Simulation summary

crystal & symmetry & case & method & remark & calculated energy gap [eV] \\
\hline
Ti4AgAl5 & P4/mmm & (110) surface plane, 4.0 Å thick layer & vdW-DF3-opt1 & - & 0.00 \\
Nb5Pd4As4 & I4/m & (110) surface plane, 14.8 Å thick layer & vdW-DF2 & - & 0.00 \\
CmO & Fm-3m & - & WC & not the ground state; doubtful & 0.00 \\
SrY3In2 & Pmc2_1 & (110) surface plane, 14.0 Å thick layer & BLYP & - & 0.00 \\
Au2Al & - & slab cut parallel to the (001) plane, ≈11 Å thick, Au → Zn substitution at the outermost Au sites & r2SCAN & - & 0.00 \\
FrAgS & Cmcm & - & HSE12 & - & 2.95 \\
SbInSeTe2 & R3m & - & PBE0@PBE & - & 0.91 \\
SnHg3S4 & I-42m & (100) surface plane, 12.0 Å thick layer & HSE06 & - & 1.30 \\
LaYSc2O6 & Pmn21 & - & HISS+SOC & - & 7.04 \\
Nb2Pt2S4Te3Se & P1 & - & LDA & - & 0.00 \\
MgSnSi2O6 & R3 & nanosheet, 2 layers thick & rev-vdW-DF2 & - & 2.78 \\
CsI4 & P2_1/c & (001) surface plane, 5.1 Å thick layer & HSE06 & - & 2.87 \\
CaPd4In2 & - & (100) film, about 12 Å thick (on the ordered crystal's own axes), with Ba for the outermost Ca & HSEsol & - & 0.00 \\
InGaAl3Sb5 & Cm & (010) surface plane, 4.4 Å thick layer & HSE06 & - & 1.91 \\
Hf2TlC MAX phase & - & (10-10) surface plane, 14.3 Å thick layer & HSE06 & - & 0.00 \\
TiO & Fm-3m & - & WC & - & 0.00 \\
Mg5La2Y & I4/mmm & (110) surface plane, 10.3 Å thick layer & HSE06 & - & 0.00 \\
CrRh2 & P-62m & (10-10) surface plane, 12.2 Å thick layer & PBEsol & - & 0.00 \\
TaWS2Se2 & Cm & - & optB88-vdW & - & 0.00 \\
Pt7Ag2 & P-31m & - & SCAN+rVV10 & - & 0.00 \\
Hf3ZrBi2As2 & P3m1 & - & HISS & - & 0.00 \\
SrMgAu2Ge2 & P-3m1 & (11-20) surface plane, 8.9 Å thick layer & HSE06 & - & 0.00 \\
TiAgAl5 & Cm & - & HSE06 & - & 0.00 \\
V5Cr3 & - & slab cut parallel to the (110) plane, roughly 8 angstroms thick & r2SCAN & - & 0.00 \\
Mo3MnAl2C2 & P3m1 & - & HISS & - & 0.00 \\
LiCrGe2O6 & C2/c & (010) surface plane, 8.5 Å thick layer & BEEF-vdW & - & 0.69 \\
CaYPt4Sn2 & P-6m2 & (11-20) surface, 4.5 Å film & rev-vdW-DF2 & - & 0.00 \\
Ca2RuGa3 & P63/mmc & (10-10) surface, 9.5 Å film & PBEsol & - & 0.00 \\
Cd5SSe4 & I-4m2 & (100) surface plane, 6.4 Å thick layer & r2SCAN & - & 1.88 \\
ScIn2AlN4 & Pm & - & rSCAN & - & 1.61 \\
Sc4FeGa & C2/c & (110) surface plane, 12.5 Å thick layer & LDA & - & 0.00 \\
BaYTeSeH & Pmmm & - & SG4 & - & 0.95 \\